{"compound": "reaction Rh(C2H4)2(acac)* + O* → Rh(C2H4)2* + CH3C(O)2CHC(CH3)O* on Rh(211) precovered with 7.9 O per nm²", "system": "1.78 nm² cell, acac: acetylacetonate", "method": "harmonic transition-state theory on rev-vdW-DF2", "remark": "this method missed its lab check on clean surfaces' barriers; the surface itself rearranges; the layer rearranges into a higher form than its reference, and a lower one may exist; the barrier may be too high, as the path starts above the reactants' lowest state; only an estimate, as no saddle converged; may be too fast, as any rise to the separated fragments isn't counted", "log10 of the site-normalized forward rate constant in s⁻¹ at unit coverages, 200 °C": -17.9, "log10 of the site-normalized forward rate constant in s⁻¹ at unit coverages, 300 °C": -12.5, "log10 of the site-normalized forward rate constant in s⁻¹ at unit coverages, 400 °C": -8.7}
{"compound": "reaction Ir(CH2CHCHCH2)(Cp)* → Ir(CH2CHCHCH2)* + (Cp)* on Ir(211)", "method": "harmonic transition-state theory on r2SCAN+rVV10//rev-vdW-DF2", "remark": "the same calculation in rev-vdW-DF2 missed its lab check on barriers; DFT didn't follow the whole path", "log10 of the rate constant of the forward reaction in s⁻¹ at 200 °C": 12.3, "log10 of the rate constant of the forward reaction in s⁻¹ at 300 °C": 12.4, "log10 of the rate constant of the forward reaction in s⁻¹ at 400 °C": 12.4, "common logarithm of the rate constant of the back reaction in s⁻¹ per site, at 300 °C and unit coverages": -4.6}
{"compound": "SiHOC(CH₃)(CHC(CH₃)(O))(a) → SiOC(CH₃)(CHC(CH₃)(O))(a) + H(a) on CoSi₂ (110) with Co/Si termination", "method": "harmonic transition-state theory on RPBE//rev-vdW-DF2", "log10 of the rate constant of the forward reaction in s⁻¹ at 200 °C": 8.4, "log10 of the rate constant of the forward reaction in s⁻¹ at 300 °C": 9.3, "log10 of the rate constant of the forward reaction in s⁻¹ at 400 °C": 9.9, "common logarithm of the rate constant of the back reaction in s⁻¹ per site, at 300 °C and unit coverages": 7.2}
{"compound": "CH₃CH₂I* → C₂H₅* + I*, Ru(0001), 1.9 chd nm⁻² precoverage", "system": "1.59 nm² cell, chd: 1,3-cyclohexadiene", "method": "harmonic transition-state theory on optB88-vdW//rev-vdW-DF2", "remark": "the same calculation in rev-vdW-DF2 missed its lab check on clean surfaces' barriers; further bonds break past the saddle", "log10 of the rate constant of the forward reaction in s⁻¹ at 200 °C": 11.8, "log10 of the rate constant of the forward reaction in s⁻¹ at 300 °C": 12.0, "log10 of the rate constant of the forward reaction in s⁻¹ at 400 °C": 12.1, "common logarithm of the rate constant of the back reaction in s⁻¹ per site, at 300 °C and unit coverages": -0.3}
{"compound": "decomposition of adsorbed MoBr₄ to adsorbed MoBr₃ and adsorbed Br on silicon-terminated tetragonal MoSi₂(112) with 16.9 extra silicon atoms preadsorbed per square nanometer", "system": "1.24 nm² cell", "method": "harmonic transition-state theory on rev-vdW-DF2", "remark": "this method missed its lab check on clean surfaces' barriers; the surface itself rearranges; the layer rearranges into a lower form than its reference; an adsorbed state may be short-lived; the layer has a lower arrangement that the search missed; the saddle has no imaginary mode on a rigid slab; counts from the reactant's rearranged layer; may be too fast, as any rise to the separated fragments isn't counted", "log10 of the rate constant of the forward reaction in s⁻¹ at 200 °C": 10.4, "log10 of the rate constant of the forward reaction in s⁻¹ at 300 °C": 10.8, "log10 of the rate constant of the forward reaction in s⁻¹ at 400 °C": 11.0}
{"compound": "reaction Mo(CH2CHCH2)Cp(CO)* → Mo(CH2CHCH2)(CO)* + (Cp)* on Mo(321)", "method": "harmonic transition-state theory on RPBE//rev-vdW-DF2", "remark": "an adsorbate's ring lies on the surface, and has nearly left its metal; the saddle is mainly another motion than the bond's breaking", "log10 of the rate constant of the forward reaction in s⁻¹ at 200 °C": 11.1, "log10 of the rate constant of the forward reaction in s⁻¹ at 300 °C": 11.4, "log10 of the rate constant of the forward reaction in s⁻¹ at 400 °C": 11.6}
{"compound": "conversion of adsorbed Al(C₂H₅)₃Cl and adsorbed RuCl₃ into adsorbed Al(C₂H₅)₂Cl and adsorbed Ru(C₂H₅)Cl₃ on Al/Ru-terminated RuAl(110)", "method": "harmonic transition-state theory on RPBE//rev-vdW-DF2", "remark": "a bond is so stretched that an adsorbate may be little more than its pieces; the barrier may be far too high, as the path may not begin at the reactant's lowest pose; no saddle, as the path falls straight to the products", "log10 of the site-normalized forward rate constant in s⁻¹ at unit coverages, 200 °C": 9.1, "log10 of the site-normalized forward rate constant in s⁻¹ at unit coverages, 300 °C": 9.6, "log10 of the site-normalized forward rate constant in s⁻¹ at unit coverages, 400 °C": 9.9}
{"compound": "the reaction Ni(CH2CHCH2)* → Ni* + CH2CHCH2* on Al-terminated NiAl(100)", "method": "harmonic transition-state theory on RPBE//rev-vdW-DF2", "log10 of the rate constant of the forward reaction in s⁻¹ at 200 °C": 4.9, "log10 of the rate constant of the forward reaction in s⁻¹ at 300 °C": 6.3, "log10 of the rate constant of the forward reaction in s⁻¹ at 400 °C": 7.3, "common logarithm of the rate constant of the back reaction in s⁻¹ per site, at 300 °C and unit coverages": 5.2}